Simulation summary

optB86b-vdW run on TeS2 (space group P-3m1) finished: calculated E_gap = 0.19 eV
r2SCAN meta-GGA run on Co9PtAl5Te2(001) surface (space group I4mm) finished: fluorine adsorption energy calculated with the r²SCAN functional = 0.79 eV
r2SCAN meta-GGA run on SnB6 (space group R-3m) finished: compression modulus = 115 GPa
r2SCAN+U+rVV10 run on TiVO4(010) surface (space group C2/m) finished: E_surf = 1.01 J m-2